First-principles data

La3RuTe in C2/m, iodine substituting for tellurium, 1 in 6 by r2SCAN+rVV10+SOC (remark: doubtful: the cells may differ in a second way, such as a distortion that only some of them made, so their differences needn't come from the stated change) -> density of states within about 0.4 eV of the Fermi energy 0.690 states/eV per atom
La7YCo3 in P3, neutral oxygen at an interstitial site, 33-atom cell by HSEsol -> density of states within about 0.4 eV of the Fermi energy 0.821 states/eV per atom
Ti6FeIn2 in P-62m, neutral Ti vacancy (13-fold site), 27-atom cell by HSE03 -> density of states within about 0.4 eV of the Fermi energy 0.773 states/eV per atom
NbWTe4 in P-3m1, indium substituting for tungsten, 1 in 6 by r2SCAN+rVV10+SOC -> density of states within about 0.4 eV of the Fermi energy 0.615 states/eV per atom
BaPtGaSnGe in Aem2 by LAK -> density of states within about 0.4 eV of the Fermi energy 0.336 states/eV per atom
Ca2AgAl7 in P-4m2, lithium substituting for silver, 1 in 4 by GGA-PBEsol -> density of states within about 0.4 eV of the Fermi energy 0.277 states/eV per atom
Zr2NbPt9 in P4/mmm by GGA-PBEsol (remark: doubtful: the average over energy may be far from the value at the Fermi level itself, and can even change the other way) -> density of states within about 0.4 eV of the Fermi energy 0.676 states/eV per atom
HfFeAl5 in P4/mmm, zinc substituting for iron, 1 in 4 by mBEEF -> density of states within about 0.4 eV of the Fermi energy 0.365 states/eV per atom
Hf3Si in Pm-3n, tantalum substituting for hafnium, 1 in 24 by r²SCAN -> density of states within about 0.4 eV of the Fermi energy 1.012 states/eV per atom
Au in Im-3m by r2SCAN-L -> density of states within about 0.4 eV of the Fermi energy 0.277 states/eV per atom
MgHfNi4 in F-43m, neutral hafnium vacancy, 24-atom cell by r²SCAN -> density of states within about 0.4 eV of the Fermi energy 0.846 states/eV per atom
gillardite (H6Cu3NiO6Cl2) by DFT-LDA -> density of states within about 0.4 eV of the Fermi energy 0.449 states/eV per atom, maximum local spin moment 0.000 Bohr magnetons
Nb3MoN4 in P-6m2 by GGA-PBEsol -> density of states within about 0.4 eV of the Fermi energy 0.338 states/eV per atom
Ca5Zn2Al in Fmmm, neutral Al-on-Zn antisite, 32-atom cell by HISS -> density of states within about 0.4 eV of the Fermi energy 0.575 states/eV per atom
ScZr2In3 in Cmmm, titanium substituting for scandium, 1 in 6 by GGA-PBEsol -> density of states within about 0.4 eV of the Fermi energy 0.796 states/eV per atom, spin polarization P close to the Fermi level -0.25 %, maximum local spin moment 0.069 Bohr magnetons
Ir2AuTe4 in Fd-3m by BLYP -> density of states within about 0.4 eV of the Fermi energy 0.390 states/eV per atom
B2 CoGa in Pm-3m, beryllium substituting for cobalt, 1 in 16 by GGA-PBEsol -> density of states within about 0.4 eV of the Fermi energy 0.603 states/eV per atom, spin polarization P close to the Fermi level 0.38 %, total magnetic moment per cell 0.426 Bohr magnetons, maximum local spin moment 0.158 Bohr magnetons
La4IrSe2S in P2/m, neutral Ir vacancy, 32-atom cell by GGA-PBEsol -> density of states within about 0.4 eV of the Fermi energy 0.703 states/eV per atom
Y2Ir3PdGa4 in P-4m2, neutral gallium vacancy (site 1 of 3), 30-atom cell by HSE -> density of states within about 0.4 eV of the Fermi energy 0.384 states/eV per atom
RhCu in I4_1/amd, neutral rhodium-on-copper antisite, 32-atom cell by GGA-PBEsol -> density of states within about 0.4 eV of the Fermi energy 1.185 states/eV per atom
Ni5InTe in P4/mmm, neutral indium vacancy, 28-atom cell by HSE -> density of states within about 0.4 eV of the Fermi energy 0.316 states/eV per atom
La6CO5 in C2/m, neutral lanthanum vacancy (site 2 of 2), 36-atom cell by r²SCAN -> density of states within about 0.4 eV of the Fermi energy 0.332 states/eV per atom
Ca2Au3InAl4 in P-4m2, neutral gold vacancy (4-fold site), 30-atom cell by HSE -> density of states within about 0.4 eV of the Fermi energy 0.365 states/eV per atom
Pd12AuSn3 in P4/mmm by SG4 -> density of states within about 0.4 eV of the Fermi energy 0.749 states/eV per atom
LaAg2Sn2 in P4/nmm, indium substituting for tin (4-fold site), 25% In by GGA-PBEsol -> density of states within about 0.4 eV of the Fermi energy 0.393 states/eV per atom
HfZrIr4Zn2 in P4/mmm, neutral zirconium vacancy, 32-atom cell by HSE03 -> density of states within about 0.4 eV of the Fermi energy 0.260 states/eV per atom
HfZr3Co4 in Pmmm, neutral zirconium vacancy (site 2 of 2), 32-atom cell by HSEsol -> density of states within about 0.4 eV of the Fermi energy 0.677 states/eV per atom
Ce2Si7 in Cmmm by r²SCAN -> density of states within about 0.4 eV of the Fermi energy 0.932 states/eV per atom
Ti3Mo2Ni in P4/mmm by OFR2 -> density of states within about 0.4 eV of the Fermi energy 1.100 states/eV per atom
Nb8RhCo2Sb4 in I-42m, neutral rhodium-on-niobium antisite, 30-atom cell by HSE -> density of states within about 0.4 eV of the Fermi energy 0.506 states/eV per atom
Zr6CoIn2 in P-62m by DFT-LDA -> density of states within about 0.4 eV of the Fermi energy 1.166 states/eV per atom
TiNb2Al2 in P4/mbm, hafnium substituting for titanium, 1 in 6 by HISS -> density of states within about 0.4 eV of the Fermi energy 0.469 states/eV per atom